Simulation summary

monoclinic Al2ScB3N6 (Cm), neutral boron vacancy (site 2 of 3), periodic cell with 36 atoms; HSE06; computed occupied-unoccupied gap 2.174 eV; cell spin magnetic moment 1 μ_B; largest on-site spin moment 0.426 μ_B
hexagonal Rb2GeF6 (P6_3mc), rubidium-site radium (site 1 of 2), substituted fraction x = 1/8; r2SCAN+D3(BJ); computed largest energy gap near the Fermi level 4.264 eV; computed occupied-unoccupied gap 0.521 eV
AgAsO3 (C2/m), (110) surface, 12.2 Å film; r²SCAN (remark: doubtful: it includes the strain energy of another functional's geometry); specific surface energy 0.72 J m-2
Hf3MoC4 (P-1), N substituting for C (next to 5 Hf and 1 Mo), 1 in 16; MACE-MPA-0 (machine-learned potential); ΔE_sub -1.98 eV